1. Rh (Fm$\bar{3}$m), [001] step on the (110) surface, stepped (320) face without reconstruction, monolayer steps, 6.7 Å terrace width, 9-coordinate Rh atom counting bonds up to 3.20 Å: PBEsol outward displacement from the bulk site (normal to the vicinal surface) -0.04 Å, mean change in its bond lengths from the bulk -0.9 %, centre of its occupied d states (relative to the Fermi level) -2.62 eV
2. Ni$_{2}$Al$_{3}$ (01$\bar{1}$2) (P$\bar{3}$m1), D5₁₃, relaxed 1×1 cell, 15.9 Å slab, Ni-Al terminated on both surfaces, cut plane between layers 1.83 Å apart, Al located 0.31 Å under the topmost atom: r2SCAN (remark: the indices depend on the axes' setting, which may be turned 180° about c from the usual one) outward displacement from the bulk site -0.07 Å, lateral displacement from the bulk site 0.19 Å, Bader charge 1.24 e, shortest Al-Ni distance 2.447 Å
3. TiAl (101) (P4/mmm), L1₀, relaxed 1×1 slab of 15.6 Å, cleavage across a 1.42 Å interlayer gap, mixed Ti–Al outer layer on each side, Ti lying 0.09 Å under the top atom: r2SCAN (remark: r2SCAN probably overstates the clean faces' magnetism) outward displacement from the bulk site -0.09 Å, lateral displacement from the bulk site 0.02 Å, Bader charge 0.66 e, shortest Ti-Ti distance 2.747 Å, atomic magnetic moment 1.03 μB
4. TiN (Fm$\bar{3}$m), open ledge along [11$\bar{2}$] on the (111) surface terminated by the N layer, unreconstructed monolayer-height step, vicinal (7 11 9), L = 13.4 Å, edge termination ranked second in PBEsol energy at midway μ, lowest-coordinated atom 2-fold N, no excess or deficit of atoms, mean over the N atoms having 3 neighbours inside 2.53 Å: PBEsol outward displacement from the bulk site (normal to the vicinal surface) -0.20 Å, mean change in its bond lengths from the bulk -9.8 %
5. Ir (Fm$\bar{3}$m), step-edge kink (close-packed B step with triangular microfacets) on the (111) facet, non-reconstructed (17 19 9) vicinal model, 12.2 Å between kinks, 7.8 Å terraces, Ir site with CN = 6 for r$_{cut}$ = 3.25 Å: PBEsol outward displacement from the bulk site (normal to the vicinal surface) -0.16 Å, mean change in its bond lengths from the bulk -3.3 %, centre of its occupied d states (relative to the Fermi level) -2.74 eV
6. RuAl (Pm$\bar{3}$m), step kink (step edge ∥ [1$\bar{1}$1]) on the (110) surface, unreconstructed stepped (10 7 $\bar{2}$) surface, kink–kink distance 12.0 Å, terrace width 8.9 Å, kink enriched in aluminum by 0.5 atoms with respect to bulk and terrace stoichiometry, mean of the Al atoms having 10 neighbours inside 3.09 Å: PBEsol outward displacement from the bulk site (normal to the vicinal surface) -0.03 Å, mean change in its bond lengths from the bulk -0.5 %
7. W (Im-3m), kink in the step along [-111] on the (211) surface, unreconstructed, from the vicinal (15 5 8) surface with kinks 8.2 Å apart and terraces 10.7 Å wide, for the W atom with 13 neighbours within 3.28 Å: PBEsol outward displacement from the bulk site (normal to the vicinal surface) 0.01 Å, mean change in its bond lengths from the bulk -0.8 %, centre of its occupied d states (relative to the Fermi level) -3.11 eV
8. Ni$_{2}$Si (001) (Pnma), Co$_{2}$Si structure type, b < a < c setting, 21.0 Å thick slab, 1×1 relaxation cell, cut across an interplanar spacing of 0.63 Å, both faces Ni-terminated, for the Si atom 2.08 Å beneath the outermost atom: r2SCAN outward displacement from the bulk site 0.01 Å, lateral displacement from the bulk site 0.00 Å, Bader charge 0.68 e, shortest Si-Ni distance 2.223 Å
9. LiNbO$_{3}$ (10$\bar{1}$0) (R3c), LiNbO3-type structure, 13.3 Å slab, relaxed in the 1×1 cell, cut between atomic planes 1.13 Å apart, with O outermost on both sides, on one of the slab's two faces, for the Nb atom 1.28 Å below the outermost atom: r2SCAN (remark: a lower magnetic state may have been missed; a lower structure may be missing; may depend on the slab's thickness) outward displacement from the bulk site -0.33 Å, lateral displacement from the bulk site 0.22 Å, Bader charge 2.64 e, shortest Nb-O distance 1.763 Å
10. HfC (100) (Fm$\bar{3}$m), slab thickness 16.2 Å, 1×1 surface unit cell, geometry optimized, interplanar distance at the cut 2.32 Å, mixed Hf/C termination on both faces, Hf at depth 2.35 Å from the uppermost atom: r2SCAN outward displacement from the bulk site -0.02 Å, lateral displacement from the bulk site 0.00 Å, Bader charge 2.01 e, shortest Hf-C distance 2.286 Å
11. Mo2C (Pbcn), (010) surface, ζ-Fe2N-type structure, axes a < c < b, 18.2 Å slab, relaxed in the 1×1 cell, cut between atomic planes 1.54 Å apart, with Mo and C outermost on both sides, for the outermost C atom: r2SCAN (remark: r2SCAN probably overstates the clean faces' magnetism) outward displacement from the bulk site 0.06 Å, lateral displacement from the bulk site 0.00 Å, Bader charge -1.27 e, shortest C-Mo distance 2.031 Å
12. CaO (100) (Fm$\bar{3}$m), 16.8 Å thick slab, relaxed (1×1) surface cell, cleaved between planes 2.40 Å apart, both surfaces terminated by Ca and O, O atom 0.02 Å below the topmost atom: r2SCAN outward displacement from the bulk site -0.05 Å, lateral displacement from the bulk site 0.00 Å, Bader charge -1.54 e, shortest O-Ca distance 2.342 Å
13. Pt (Fm-3m), open step along [11-2] on the (111) surface, unreconstructed, one layer high, from the vicinal (354) surface with terraces 11.1 Å wide, mean over the Pt atoms with 9 neighbours within 3.32 Å: PBEsol outward displacement from the bulk site (normal to the vicinal surface) -0.01 Å, mean change in its bond lengths from the bulk -0.7 %, centre of its occupied d states (relative to the Fermi level) -2.81 eV
14. ZrS$_{2}$ (0001) (P$\bar{3}$m1), 1T polytype, sulfur-terminated on both sides, 17.6 Å slab relaxed in a 1×1 cell, cut across a 2.97 Å interplanar gap, Zr atom 1.44 Å below the outermost atom: r2SCAN+rVV10 outward displacement from the bulk site 0.00 Å, lateral displacement from the bulk site 0.00 Å, Bader charge 2.17 e, shortest Zr-S distance 2.566 Å
15. TaAl3 (I4/mmm), (110) surface, D022 structure, 16.3 Å slab, relaxed in the 1×1 cell, cut between atomic planes 1.36 Å apart, with Al outermost on one side and Ta and Al on the other, on the side cut with Ta and Al outermost, for the Al atom 1.34 Å below the outermost atom: r2SCAN outward displacement from the bulk site 0.11 Å, lateral displacement from the bulk site 0.00 Å, Bader charge 0.78 e, shortest Al-Al distance 2.71 Å
16. RhSi (100) (P2$_{1}$3), B20 structure, 18.7 Å slab, relaxed in the 1×1 cell, cut between atomic planes 1.43 Å apart, with Rh and Si outermost on both sides, for the Si atom 0.68 Å below the outermost atom: r2SCAN outward displacement from the bulk site 0.08 Å, lateral displacement from the bulk site 0.06 Å, Bader charge 0.77 e, shortest Si-Rh distance 2.43 Å